Calculated properties

At the DD-PBE0 on HSE06 geometries level, Sc substituting for La ($\mathrm{Sc_{La}}$) in A-type lanthana (charge +1, spin 1/2, about Cs symmetry, nucleus: La with 7 O at 2.33 to 2.71 Å, 5.25 Å from the atom with the most spin, mean of 2 alike) (remark: the isotropic part lacks core polarization) shows a ¹³⁹La isotropic hyperfine coupling constant of 2.23 MHz and a ¹³⁹La dipolar hyperfine term A$_{dip}$ (A∥ = A$_{iso}$ + 2A_dip) of 1.00 MHz.
At the HSE06-D3(BJ)//r2SCAN+rVV10 level, the ligand transfer F* + CH3COOH → CH3COO* + HF, which hands CH3COO to a top Hf atom (originally bonded to 5 F and 3 O) on fluorinated ($\bar{1}$11) facet of m-HfO$_2$ carrying 18.3 F per square nanometre (A = 1.31 nm² per surface cell) (remark: not checked against measurements; the starting site has a lower form; the surface is metastable, as it has a lower form) shows a reactant adsorption energy before reaction (negative means binding) of -1.49 eV.
According to DFT-r2SCAN, Ni substituting for Ru at the metastable form of the coincidence interface of RuAl(110) with O-terminated α-quartz SiO2(0001) (one solute atom per 1.26 nm², matched at 10:6 surface cells, rotated by 0°, SiO2 strained by 1.1% and -1%) (remark: not checked against measurements; an idealized interface, with no sites tried inside the SiO2; the partner has distorted; the clean interface may be only metastable; the host has moments that may be an artifact; the interface was relaxed in a higher electronic state; the solute relaxes over 1 Å off that site) has a lowest segregation energy, referenced to a substitutional site in bulk RuAl (negative values favour segregation) of -0.79 eV.
According to ωB97M-V//r2SCAN+rVV10, the etch reaction ZrF4(s) + Hacnac(g) → ZrF3(acnac)(g) + HF(g) (acnac = 4-iminopent-2-en-2-olate) of crystalline ZrF$_4$ (space group C2/c) (remark: only r2SCAN+rVV10 has a lab check's verdict) has an overall reaction energy per removed atom of 2.42 eV.
According to r2SCAN ΔSCF on r2SCAN+rVV10 geometries, a C atom (bonded to 3 H and C; one of 2 alike) of intact adsorbed ZnEt2 on bare Cu(111) (coverage 0.67 per nm²) (remark: its lab check passed, but had no case like this; at best metastable, as a reacted form is lower) has a binding energy of the C 1s photoemission line (zero at the Fermi level, calibrated using one measured line) of 284.08 eV.
At the DFT-PBEsol level, the band of the Mo-F stretch of F bonded to Mo and W (mixed with the W-F stretch of F bonded to Mo and W; 2 modes per cell) at the reacting site after the step MoF6 → MoF5* + F* on clean W(110) (A$_{cell}$ = 1.1 nm²) (remark: the product may have lower forms) shows an avg. bond length (stretching bonds) of 2.024 angstrom.
At the harmonic transition-state theory on RPBE//rev-vdW-DF2 level, the reaction Ru(CH2CHCHCH2)(PhEt)* + O* → Ru(CH2CHCHCH2)* + cyclo[C(CH2CH3)CH(O)CHCHCHCH]* on Ru(10-15) precovered with 5.9 O per nm² (1.69 nm² cell, PhEt: ethylbenzene) (remark: the layer rearranges into a higher form than its reference, and a lower one may exist; the search may have missed a lower arrangement of the layer; only an estimate, as no saddle converged; may be too fast, as any rise to the separated fragments isn't counted) shows a 200 °C forward rate constant per site at unit coverages, log10(k/s⁻¹) of -6.1, a 300 °C forward rate constant per site at unit coverages, log10(k/s⁻¹) of -2.8 and a 400 °C forward rate constant per site at unit coverages, log10(k/s⁻¹) of -0.4.
At the HSE06 (relaxed in HSE06) level, Cl interstitial in amorphous Ga-Zn-O (Ga:Zn = 2:1) (at a site where it relaxes in charge state -1 to a chloride ion with Cl–Zn bond lengths of 2.28, 2.71 and 2.82 Å, Fermi level at the CBM, relative to ½Cl$_2$) (remark: a learned potential made the glass; not checked against measurements; one site in one model) shows a formation energy of the defect in the -1 charge state of -1.38 eV.
At the BEEF-vdW on rescaled rev-vdW-DF2 geometries level, As in place of one Si atom 0.4 Å below the Si-terminated ZrSi2(021) surface (axes c < a < b) (remark: the same calculation in rev-vdW-DF2 missed its lab check on pure metals) shows a substitutional incorporation energy (As source: gaseous AsH$_3$ minus 3/2 H$_2$, Si sink: crystalline Si) of -1.81 eV and a solute segregation energy (zero at the corresponding site 5.3 Å deep, negative where this site is more stable) of -1.03 eV.
At the DFT-r2SCAN level, nitrogen-doped HfO$_2$, monoclinic P21/c polymorph, 3.12% anion-site substitution, 1.56% of O sites vacant as compensation (lattice-matched to the (001) plane of the polar phase at 0% biaxial strain, in its own lowest-energy orientation, Hf$_{32}$O$_{61}$N$_2$ supercell) (remark: not checked against measurements) shows an energy relative to the polar orthorhombic Pca2_1 film of -60.3 meV per formula unit.
At the DFT-r2SCAN level, an N vacancy with added H and F near the interface of Si3N4 on the polar faces of GaN (a-Si$_3$N$_4$/GaN(0001) Ga-face, interface 1, 1.2 Å into the a-Si$_3$N$_4$) (remark: one site in one model; one charge is only metastable; the same calculation in HSE06 missed its lab check) shows a (+1/0) charge transition level above the VBM of GaN of 3.84 eV.
According to DD-PBE0 on HSE06 geometries, the C-Si pair ($\mathrm{C_{O}}$–$\mathrm{Si_{Al}}$) in sapphire (aluminum oxide) (charge +2, spin 1/2, about C1 symmetry, nucleus: O with 1 Si at 1.78 Å and 3 Al at 1.86 to 2.13 Å, 2.63 Å from the atom with the most spin) (remark: the sign means little, as η is near 1) has an eQV_zz/h at the ¹⁷O nucleus of 3.57 MHz.
According to harmonic transition-state theory on rev-vdW-DF2, the reaction Ru(dmbd)(CO)3* → Ru(CO)3* + dmbd* on Al-terminated RuAl(100) precovered with 22.3 Ru per nm² (1.61 nm² cell, dmbd: 2,3-dimethylbutadiene) (remark: this method missed its lab check on clean surfaces' barriers; the surface itself rearranges; the layer rearranges into a higher form than its reference, and a lower one may exist; the search may have missed a lower arrangement of the layer; no saddle was found on the path; may be too fast, as any rise to the separated fragments isn't counted) has a log₁₀ of the surface reaction probability per collision from the gas phase at 300 °C of 0.0.
According to LC-ωPBE-D3(BJ)/SMD//B3LYP-D4, the aqueous cleavage of the Mo-O bond of MoO2(OH)-OMoO2OH (a cluster model of MoO3) by water (6 further explicit waters, in pure water, hydrolysis) (remark: this method missed its lab check; includes the metal's uptake of water; the metal may hold too few waters; forms with a further bridge, which can be much lower, were left out) has a G$_{rel}$ of the reactant complex (RC) at 25 °C, with the infinitely separated reactants set to zero of -27.2 kJ/mol, a transition-state Gibbs energy with respect to the separated reactants (Mo–O scission, 25 °C) of 26.7 kJ/mol and a relative free energy of the product complex (PC) at 25 °C, with the sum of the isolated reactants set to zero of -7.6 kJ/mol.
At the HSE06-D3(BJ)//r2SCAN+rVV10 level, the reaction SiH3* → SiH2* + H* (decomposition of an adsorbed fragment; the group's H moves to a surface Ga atom that is two bonds from its site, and its Si atom bonds to a surface As atom that is three or more bonds from its site) at two bonded surface atoms (Ga-SiH3 and As-H) on otherwise clean GaAs(110) (1.35 nm² cell) (remark: r2SCAN+rVV10 missed its lab check on barriers) shows a ΔE‡ of 1.07 eV and a reverse barrier of 0.90 eV.
According to DFT-HSE06, Pt on Si's site in 4H-SiC (space group P63mc) (4H polytype, charge -2, spin 1, on the hexagonal site of Si, about C3v symmetry, nucleus: C with 4 Si at 1.86 to 1.90 Å, 4.78 Å from the atom with the most spin, mean of 3 alike) (remark: the ground state is unsure) has a principal ¹³C hyperfine coupling constant of smallest magnitude of 1.58 MHz, an intermediate-magnitude principal value of the ¹³C hyperfine tensor of 1.60 MHz, a ¹³C hyperfine principal value A$_{zz}$ (largest in magnitude) of 2.43 MHz and a core contribution to A$_{iso}$(¹³C) of -0.12 MHz.
At the DLPNO-CCSD(T)/CBS//B3LYP-D4 plus ωB97M-V/SMD solvation level, the cleavage of the Si–Si bond in the Si cluster model Si(SiH$_3$)F$_2$-SiH$_3$ by aqueous F⁻ (no added explicit water, 1 mol L⁻¹ etchant, associative reaction path) (remark: this method missed its lab check; rough, as its top isn't a saddle; with so few waters the barrier may be far off) shows a ΔG‡(25 °C, largest rise from reactants or any earlier minimum) of 61.7 kJ/mol and a log10 of the Eyring rate constant per bond (s⁻¹) at 25 °C and 1 M etchant of 2.0.
According to PW6B95-D3(BJ)//ωB97X-D3(BJ), the gas-phase ligand exchange Mo((CH3)3CN)2(N(CH3)2)2 + AlH(CH3)2 → MoH((CH3)3CN)2(N(CH3)2) + Al(N(CH3)2)(CH3)2 (remark: not checked against measurements) has a reaction enthalpy ΔH$_r$ (298 K) of -39.9 kJ/mol.
According to DFT-r2SCAN, a Ga atom (neighbours O at 1.87, 1.91 and 1.93 Å; H at 1.55 Å; nearest metal In at 3.04 Å; 1.55 Å from the defect) at an O vacancy holding one H (charge -1; as H on metal; the missing O was bonded to 2 In and 1 Ga; nearest metals In at 1.6 Å, In at 2.1 Å, Ga at 2.4 Å, Zn at 3.6 Å and In at 3.9 Å) in amorphous In-Ga-Zn oxide (In:Ga:Zn = 10:1:1) (remark: such values missed their lab check; a learned potential made the glass; it may ionize in a larger cell; metals trap two of the electrons, and in HSE06 such forms are almost never as stable as charge +1) has a ⁷¹Ga QCC (C_Q) of 41.1 MHz and an EFG tensor asymmetry of 0.55.
According to r2SCAN with semicore states, an O atom (bonded to 4 In at 2.13 to 2.42 Å) in indium gallium oxide (amorphous, 3 In per 1 Ga) (quenched, defect-free, sample ID 7) (remark: such values missed their lab check; a learned potential made the glass) has an electric quadrupole coupling constant C_Q of the O-17 nucleus of 2.40 MHz.
According to HSE06//r2SCAN+rVV10, the reaction NH2(surface) + HBr(g) → Br(surface) + NH3(g) on AlN(10$\bar{1}$0) with one NH$_2$ on each top Al and one H on each top N, after 2.2 NH$_2$ per nm² are replaced by Br (A = 0.93 nm² per surface cell) (remark: not checked against measurements) has an average reaction energy from zero to this coverage of -0.93 eV and an average reaction energy from 1.1 per nm² to this coverage of -0.90 eV.
At the DFT-r2SCAN level, a Zn atom (bonded to 4 O; 3.20 Å from the defect) at an O vacancy (charge +2; the missing O was bonded to 2 In and 1 Ga; nearest metals In at 2.2 Å, Ga at 2.8 Å, In at 3.0 Å, Zn at 3.2 Å and Ga at 3.3 Å) in amorphous InGaZnO_x (In/Ga/Zn molar ratio 1/3/2) (remark: not checked against measurements; a learned potential made the glass; without the cell's charged background, about 0.2 eV higher per unit of positive charge; with the core hole its sign may differ) shows an initial-state Zn 1s core-level binding energy shift relative to the Zn average in the defect-free film of 0.12 eV and an initial-state ΔBE(Zn 1s) vs. the same atom without the defect of 0.15 eV.
According to r2SCAN+rVV10, the band of the O-H stretch of OH bonded to Ga (one mode per cell) at the reacting site before the step O-H* + O-AlMe2* → (O)2AlMe* + CH4 (earlier: AlMe3 monomer binds at O-H and loses Me as CH4) on amorphous InGaZnO$_4$ slab bearing 6.9 OH per square nanometer of surface (A$_{cell}$ = 1.2 nm²) (remark: not checked against measurements; one small patch, and a learned potential made the glass; noisy force constants) has an infrared intensity I$_⊥$ (per cell, field perpendicular to the surface plane) of 3.7 km/mol.
At the LAK on r2SCAN geometries level, an O atom (bonded to 2 In and 1 Ga at 1.81 to 2.12 Å) in indium gallium oxide (amorphous, 2 In per 1 Ga) (quenched, defect-free, sample ID 7) (remark: such values missed their lab check; a learned potential made the glass) shows an electric quadrupole coupling constant C_Q of the O-17 nucleus of 4.91 MHz.